Computed values

With scalar-relativistic Hartree-Fock, we obtain for the isolated neutral Zn–Nb diatomic system (lowest electronic state found, relative to the separate atoms) (remark: not checked against measurements) an interatomic potential at 0.7 Å of 576.3 eV, an interatomic potential at 0.8 Å of 336.2 eV, an interatomic potential at 0.9 Å of 207.4 eV, an interatomic potential at 1 Å of 133.0 eV, an interatomic potential at 1.1 Å of 87.20 eV and an interatomic potential at 1.2 Å of 58.12 eV. With scalar-relativistic Hartree-Fock, we obtain for the isolated neutral Se–Pt diatomic system (lowest electronic state found, relative to the separate atoms) (remark: not checked against measurements; lacks spin-orbit coupling, which matters here) an interatomic potential at 1.1 Å of 134.3 eV, an interatomic potential at 1.2 Å of 83.28 eV, an interatomic potential at 1.3 Å of 51.54 eV, an interatomic potential at 1.4 Å of 31.53 eV, an interatomic potential at 1.5 Å of 18.80 eV and an interatomic potential at 1.6 Å of 10.69 eV.